Computed values

r2SCAN gives the Sr2V2O7 (100) surface (P-1, no. 2) (outermost layer O, subsurface O and O, from the bulk band edges) an ionization potential (IP) of 6.76 eV.
r2SCAN predicts that a dilute Cu solute in Pt2Sn3 (P6_3/mmc, no. 194) (remark: it replaces Pt) has a dissolution enthalpy under solute-saturated conditions of 0.22 eV and a volume change of the host lattice of -2.5 Å³ per solute atom.
r2SCAN predicts that the (110) surface of CsLiCdP2O7 (Pmc21) (ending in 2 Cs over O) has an E_surf of 0.48 J/m2.
r2SCAN gives In on Zn's site next to N on O's site in wurtzite ZnO (P63mc) a relative energy of the most stable configuration found at 3.23 Å separation (q = 0, closest pair set to zero) of 0.16 eV, a relative energy of the most stable configuration found at 3.79 Å separation (q = 0, closest pair set to zero) of 0.38 eV and a relative energy of the most stable configuration found at 4.57 Å separation (q = 0, closest pair set to zero) of 0.45 eV.
r2SCAN predicts that the BaAg2 (10-10) surface (P6/mmm, no. 191) (outermost layer Ag, subsurface Ba) has an E_surf of 0.73 J/m2.
r2SCAN with HSE06 band edges predicts that Se on Br's site in K2(OH)Br (P21/m) has an unpaired-spin count for q = +3 of 0.00, an unpaired-spin count for q = +2 of 1, an unpaired-spin count for q = 0 of 1 and an unpaired-spin count for q = -1 of 0.00.
r2SCAN+U gives the low-temperature 4H-SrMnO3 (010) surface (outermost layer half a layer of Sr2O2, subsurface 2 O) a sphere-integrated magnetic moment of the topmost manganese atoms of 2.43 μ_B.
r2SCAN with HSE06 band edges predicts that a Ni_i center in wurtzite AlN (in the growth that favours it most) has a charge-state +3 formation energy (EF at the VB maximum) of 1.05 eV, a charge-state +2 formation energy (EF at the VB maximum) of 0.58 eV, a charge-state +1 formation energy (EF at the VB maximum) of 2.63 eV, a charge-state 0 formation energy (EF at the VB maximum) of 5.35 eV, a charge-state -1 formation energy (EF at the VB maximum) of 10.93 eV and a charge-state -2 formation energy (EF at the VB maximum) of 17.07 eV.
r2SCAN predicts that the LiCa2C3H (100) surface (P4/mbm, no. 127) (outermost layer Ca, subsurface C) has an E_CBM − ESS (lowest unoccupied surface state) of 0.65 eV and a scalar surface stress ½ Tr f (positive if tensile) of 0.7 N/m.
r2SCAN with HSE06 band edges gives a Va_S center in Sr2ScGaS5 (Cmc2_1, no. 36) (site 4a at 0 0.29 0.02) (remark: further charges may be stable) a (2+/+) charge transition level above the VBM of 2.06 eV, a (2+/+) charge transition level below the CBM of 0.87 eV, a (+/0) charge transition level above the VBM of 2.75 eV and a (+/0) charge transition level below the CBM of 0.18 eV.
r2SCAN+rVV10 with HSE06 band edges predicts that a C_As center in ordered CdGeAs1.5P0.5 (C2, no. 5) (site 4c at 0.25 0.26 0.72, in the growth that favours it most) has a defect formation energy at mid-gap of 2.39 eV.
r2SCAN gives the (20-1) surface of brannerite-type ZnV2O6 (C2/m) (ending in O over V) a perpendicular relaxation of the outermost oxygen atoms away from the slab's central plane of -0.02 Å.
PBE0 gives the (Zn_Ga–C_O) defect complex in monoclinic Ga2O3 a binding energy of the complex (positive means attraction) for C_O[4+] + Zn_Ga[-] ⇌ (C_O–Zn_Ga)[3+] of 2.27 eV, a binding energy of the complex (positive means attraction) for C_O[+] + Zn_Ga[-] ⇌ (C_O–Zn_Ga)[0] of 0.77 eV, a binding energy of the complex (positive means attraction) for C_O[0] + Zn_Ga[-] ⇌ (C_O–Zn_Ga)[-] of -0.38 eV and a binding energy of the complex (positive means attraction) for C_O[-] + Zn_Ga[-] ⇌ (C_O–Zn_Ga)[2-] of -0.81 eV.
r2SCAN+rVV10 predicts that SrBi2O4 (C2/m, no. 12) has a calculated direct gap Eg^dir of 3.17 eV and a calculated Eg^SOC of 2.90 eV.
HSE06 predicts that the ordered Hg0.5Zn0.5Se (110) surface (Pna2_1, no. 33) (outermost layer HgSe, subsurface HgSe, from the bulk band edges) has an ionization potential (IP) of 5.88 eV.
r2SCAN gives a neutral Va_Rh center in La3RhIn5 (P-62m, no. 189) (Rh-rich) an energy of formation with atoms fixed at their unrelaxed positions of 2.00 eV and a net moment change of 0.0 μ_B.